First-principles data

Q: What does optB88-vdW give for W₄Mo intermetallic (space group C2/m)?
A: The density of states within about 0.2 eV of the Fermi level is 0.502 states/eV per atom.

Q: What does DFT (PBE) give for a (112̄0)-oriented film of AuPdSn₂ intermetallic (thickness ≈ 8 Å, Ag substituted for the outermost Sn) (remark: doubtful)?
A: The density of states within about 0.2 eV of the Fermi level is 0.383 states/eV per atom.

Task: estimate the DFT (PBE) result for the (110) facet of HfTiN₂ (hafnium titanium nitride) (space group P4/mmm) (8.8 Å slab).
Answer: density of states within about 0.2 eV of the Fermi level 0.518 states/eV per atom

Q: What does DFT (PBE) give for a sheet of HfSeTe (space group P3m1) (3 layers)?
A: The density of states within about 0.2 eV of the Fermi level is 0.198 states/eV per atom.